We ran PBEsol ΔSCF on r2SCAN+rVV10 geometries on a Hf atom (in HfI3; bonded to 3 I, and to 3 O of the surface) of the adsorbed product of the step O-H* + HfI4 → O-HfI3* + HI on hydroxylated monoclinic HfO₂(-111) surface (2.3 terminal OH/nm², 2.3 bridging OH/nm²) (coverage 0.76 per nm²) (remark: its lab check passed, but had no case like this; the product may have lower forms; less sure for a transition metal in a compound) and found that its core-level Hf 4f7/2 binding-energy shift (relative to the substrate's own line) is 0.30 eV.